Within r2SCAN+D3(BJ)-ATM, Fr₂NaGaCl₆ (Fm3̄m) is found to have an electron effective mass of 0.47 m_e.